Calculated properties

r2SCAN gives Ca4Rh7As6 [Im-3m] (remark: metallic, and in good metals electrons carry most of the heat) a bulk over shear modulus of 1.77, a longitudinal sound speed of 5.31 km/s, a transverse sound speed of 3.01 km/s, a mean sound speed of 3.35 km/s, a Debye temperature of 387 K and a minimum lattice thermal conductivity of 0.95 W/(m K).

r2SCAN gives cubic K₂Ir₃O₉ [#197] a formation energy of -1.10 eV/atom.

r2SCAN gives orthorhombic YBi₂TaO₈ [#65] a field gradient Vzz (Ta) of -15.1 ×10²¹ V/m², a field gradient's asymmetry (Ta) of 0.10, a quadrupole coupling size (Ta) of 1160 MHz and a highest NQR line (Ta) of 248 MHz.

r2SCAN gives monoclinic Zn₅GaAl₆ [#12] a plasma frequency of 10.08 eV, a rms Fermi velocity of 13.6 ×10⁵ m/s, a resistivity times mean free path of 6.98 ×10⁻¹⁶ Ω m², a lowest plasma frequency of 9.99 eV, a highest plasma frequency of 10.23 eV and a resistivity times mean free path along best axis of 6.80 ×10⁻¹⁶ Ω m².

r2SCAN+rVV10 shifted to the HSE06 gap gives Cs6H2Br3F [C2/m] a refractive index at long wavelengths of 1.65, an electronic permittivity of 2.72, a refractive index at 589 nm of 1.68, a birefringence at long wavelengths of 0.015, a birefringence at 589 nm of 0.018 and a Abbe number of 30.

HSE06 predicts that monoclinic Fe₂PtCl₈ [#12] has a calculated band gap of 2.94 eV.

r2SCAN gives Pd5AgSb [P4/mmm] a bulk modulus of 146 GPa.

r2SCAN+rVV10 predicts that monoclinic TiTa₂S₆ [#12] has a permittivity at 633 nm (ε1) of 2.4 and a permittivity at 633 nm (ε2) of 10.

r2SCAN gives orthorhombic Pt₅Cu₆Au [#65] an electrons per atom (filled shells, Pt 5d) of 9.2, a band centre from the Fermi level (filled shells, Pt 5d) of -2.91 eV, an electrons per atom (filled shells, Cu 3d) of 9.7, a band centre from the Fermi level (filled shells, Cu 3d) of -2.28 eV, an electrons per atom (filled shells, Au 5d) of 9.7 and a band centre from the Fermi level (filled shells, Au 5d) of -4.66 eV.

r2SCAN predicts that Cu3Zn2Ga [Cmmm] has a shear modulus of 35.9 GPa, a Young's modulus of 98.7 GPa, a Poisson ratio of 0.38, a density of 8.56 g/cm³, a hydrostatic bulk modulus of 133 GPa and a universal anisotropy index of 22.

r2SCAN predicts that cubic PbTcO₃ [#227] has a reflectance (450 nm) of 27 %, a reflectance (550 nm) of 19 %, a reflectance (633 nm) of 21 % and a reflectance (650 nm) of 22 %.

r2SCAN predicts that hexagonal Ca₅Ni₁₅B₄ [#194] has a states at the Fermi level per eV per atom of its element (Ca 3d) of 0.17, a states at the Fermi level per eV per atom of its element (Ni 3d) of 0.38 and a states at the Fermi level per eV per atom of its element (B 2p) of 0.21.

r2SCAN predicts that monoclinic KZnPuO₅ [#15] has an electron density of states mass of 2.7 m_e, an effective density of conduction states at 300 K of 1.1e+20 per cm³, a distance to the next conduction band of its spin of 0.14 eV, a hole mass of 2.6 m_e, a hole density of states mass of 3.1 m_e and an effective density of valence states at 300 K of 1.3e+20 per cm³.

r2SCAN predicts that triclinic Ba₂PN₃ [#2] has an electron mass (at 9° from the normal to the ac plane) of 0.43 m_e, an electron mass (at 19° from the normal to the ab plane) of 0.88 m_e and an electron mass (at 10° from a) of 2.3 m_e.

r2SCAN+rVV10 predicts that orthorhombic Pb₂ScAlSe₅ [#36] has a nearest neighbours (Al–Se) of 2.34 Å, a nearest neighbours (Sc–Se) of 2.66 Å and a nearest neighbours (Pb–Se) of 2.89 Å.

r2SCAN gives rhombohedral Ag₆AlF₁₂ [#148] an elastic constant (C15) of -0.1 GPa.